First-principles data

Within B3LYP-D4/C-PCM with no outer waters, the aqueous [Ti(C2H3O3)(OH)3(H2O)] complex (distorted octahedral, singlet, ligand bound by 1 alcohol OH and 1 carboxyl O, protonated at coordinated alcohol O; ligand, in any protonation state: glycolate) is found to have a maximum harmonic vibrational wavenumber of 3828 cm^-1. Within PBEsol + non-self-consistent spin-orbit coupling on rescaled r²SCAN geometries, a freestanding 0.27-nm-thick (11-20)-oriented thin film of ruthenium (Ru) in P6_3/mmc, No. 194 (2 atomic layers, 300 K, current along [1-100]) (remark: not checked against measurements; functionals differ widely on its moments) is found to have a ballistic conductance per unit width G/W of 4.71 G₀/nm, a ballistic conductance per unit cross-sectional area of 1.35 ×10¹⁵ S/m², a ballistic G/A as a fraction of the bulk value of 0.961 and a (σ/τ)/(σ/τ)_bulk at equal constant τ of 0.326. A Zn atom (bonded to 4 O at 1.91 to 2.08 Å) in amorphous oxide with a metal composition of In:Ga:Zn = 2:1:2 (defect-free, quenched sample 3) was studied in r²SCAN (remark: such values missed their lab check; a learned potential made the glass), where its zinc-67 quadrupolar coupling C_Q equals -25.9 MHz and its quadrupolar asymmetry parameter η_Q equals 0.75. Al-site Sn in wurtzite aluminum nitride (net spin 1 μB at charge 0 and 0 μB at charge -1) was studied in HISS + one-dimensional multiphonon theory with HSE06 coupling (remark: one charge is never the lowest (negative U); one vibration describes it poorly; near or past the s-wave limit, so it only shows fast capture; such values missed their lab check badly, and real capture can be far faster), where its direct non-radiative multiphonon capture cross-section for electrons at 300 K, defect initially in charge state 0 equals 1.8e-13 cm². N-site Ru in dititanium nitride (Ti2N) in P4_2/mnm, No. 136 (rich limits set by the pure elements or spontaneous vacancies, ignoring other compounds) was studied in r²SCAN (remark: not checked against measurements), where its heat of solution of bulk ruthenium at the Ti-rich limit equals 2.79 eV and its heat of solution of bulk ruthenium at the N-rich limit equals 7.19 eV. Within harmonic transition-state theory on optB88-vdW//rev-vdW-DF2, the splitting of surface-bound SiH3N(C(CH3)(NCH(CH3)2))(CH(CH3)2) into surface-bound SiH3 and N,N'-diisopropylacetamidinate fragments on the Si-terminated (111) face of NiSi2 (iPr-amd: N,N'-diisopropylacetamidinate) (remark: the same calculation in rev-vdW-DF2 missed its lab check on barriers) is found to have a log10 of the forward rate constant in s⁻¹ at 200 °C of 6.7, a log10 of the forward rate constant in s⁻¹ at 300 °C of 7.4, a log10 of the forward rate constant in s⁻¹ at 400 °C of 7.9, a log10 of the backward rate constant in site⁻¹ s⁻¹ at 300 °C and unit coverages of -1.4 and a log10 γ at 300 °C, γ = reaction probability per gas-surface collision of -3.7. Within PBEsol ΔSCF on r²SCAN+rVV10 geometries, a C atom (bonded to H and 2 C) of intact adsorbed hexafluoroacetylacetone (enol) on amorphous InGaZnO4 with 6.9 OH groups/nm² (coverage 0.86 per nm²) (remark: not checked against measurements; one small patch, and a learned potential made the glass; the surface is metastable, as it has a lower form; at best metastable, as a reacted form is lower; a bond of the surface opens) is found to have a ΔBE(C 1s) vs. C bonded to H and 2 C in Hhfac(g) of -2.29 eV. a cluster of 6 Co atoms on the clean β-Si3N4(0001) surface (lowest form found, unreacted with the surface) was studied in r²SCAN+rVV10 (remark: this method missed its lab check; the surface is metastable, as it has a lower form; the reference is hcp Co, though this method puts fcc lower), where its excess energy per atom relative to the bulk metal equals 0.44 eV.